Simulation summary

## double perovskite NiMnIn2O6
r2SCAN+U results
ρ: 7.00 g/cm³
formation energy with respect to competing phases: 43 meV atom⁻¹

## tetragonal RaNiO3 (#99)
DFT-r2SCAN results
ρ: 8.70 g/cm³
E_coh: 4.44 eV/atom

## cubic Ta3VRe4 (#229)
DFT-r2SCAN results
ρ: 17.80 g/cm³
formation energy with respect to competing phases: 43 meV atom⁻¹
E_coh: 7.68 eV/atom
total density of states (TDOS) at E_F: 0.24 per eV per atom

## orthorhombic Cd2GaF7 (#62)
DFT-r2SCAN results
ρ: 5.48 g/cm³
formation energy with respect to competing phases: 14 meV atom⁻¹
E_coh: 3.76 eV/atom